First-principles data

PBEsol predicts that Au substituting for Ir in IrCo3GeSi3 (R3) (1 in 4) has a substitution energy of 2.41 eV.

PBE+D3(BJ) gives Sr substituting for Ba in tetragonal BaO2 (I4/mmm) (1 in 8) a substitution energy of 0.13 eV.

PBE+D3(BJ) predicts that I substituting for Se (site 2 of 6) in MgZnSe2 (P3m1) (1 in 18) (remark: doubtful: it includes the strain energy of another functional's geometry) has a substitution energy of 1.71 eV.

PET-OMat-S (machine-learned potential) gives a Si-for-Ga substitution (SiGa) in tetragonal GaInCu$_{2}$Se$_{4}$ (I-4) (1 out of 4) a substitution energy of 1.35 eV.

PBEsol predicts that an In-for-Ti substitution (InTi) in orthorhombic TiZrBa$_{2}$O$_{6}$ (Pmm2) (1 out of 4) has a substitution energy of 6.49 eV.

PBE predicts that a H-for-C substitution (HC) in cubic Na$_{5}$C$_{3}$N$_{6}$ (Im-3m) (1 out of 6) has a substitution energy of 6.84 eV.

r2SCAN+rVV10 gives As substituting for Te (site 3 of 9) in Bi2Sb4Te9 (P1) (1 in 18) (remark: doubtful: it includes the strain energy of another functional's geometry) a substitution energy of 0.89 eV.

PBEsol predicts that a P-for-O substitution (PO) in rutile-type SiO$_{2}$ (1 out of 16) has a substitution energy of 9.80 eV.

optB88-vdW predicts that an As-for-Te substitution (AsTe) in trigonal Ti$_{3}$Se$_{4}$Te$_{2}$ (P-3m1) (1 out of 8) (remark: doubtful: it includes the strain energy of another functional's geometry) has a substitution energy of 0.61 eV.

PBE predicts that a Hf-for-Zr substitution (HfZr) in tetragonal ZrN (I4/mmm) ((001)-oriented, in-plane biaxial strain of +3%, 1 of 16 sites doped) (remark: doubtful) has a substitution energy of 0.04 eV.

SevenNet-0 (machine-learned potential) predicts that Mo substituting for Re in W6Re (P-1) (1 in 4) has a substitution energy of 0.34 eV.

PBEsol predicts that an In-for-Sn substitution (InSn) in cubic SnNb$_{3}$ (1 out of 8) has a substitution energy of 0.90 eV.

PBE+D3 gives Sb substituting for S (site 3 of 5) in Zn6S5Se (P3m1) (1 in 20) (remark: doubtful: it includes the strain energy of another functional's geometry) a substitution energy of 3.40 eV.

PBEsol gives a N-for-O substitution (NO) in tetragonal IrO$_{2}$ (P4$_{2}$/mnm) (1 out of 16) a substitution energy of 1.69 eV.

PET-OMat-S (machine-learned potential) predicts that Hf substituting for Y in YNi5 (P6/mmm) (1 in 6) has a substitution energy of 0.21 eV.

MACE-MPA-0 (machine-learned potential) predicts that a N-for-O substitution (NO) (next to 2 Mg and 4 Zn) in cubic Zn$_{3}$MgO$_{4}$ (Pm-3m) (1 out of 16) has a substitution energy of 4.07 eV.